At the r2SCAN level, the 15 O atoms (those within 4 Å of the defect) at an O vacancy holding two H (charge 0; as two H on metals; the missing O was bonded to 1 Ga and 3 Zn; nearest metals Ga at 1.9 Å, Zn at 2.0 Å, Zn at 2.0 Å, Zn at 2.3 Å and Ga at 3.4 Å) in amorphous In-Ga-Zn-O (In:Ga:Zn = 1:3:6) (remark: not checked against measurements; a learned potential made the glass) shows a mean initial-state chemical shift in O 1s binding energy with respect to the same sites in the defect-free host of 0.01 eV.

At the r2SCAN level, the 13 O atoms (those within 4 Å of the defect) at interstitial H (charge -1; as H on metal; nearest metals In at 1.8 Å, In at 2.8 Å, Zn at 3.1 Å, Ga at 3.1 Å and Zn at 3.3 Å) in a-InGaZnO4 (cooling rate 270 K/ps) (remark: not checked against measurements; a learned potential made the glass; usually not the lowest form at this charge; without the cell's charged background, about 0.2 eV higher per unit of positive charge) shows a mean initial-state chemical shift in O 1s binding energy with respect to the same sites in the defect-free host of -0.12 eV.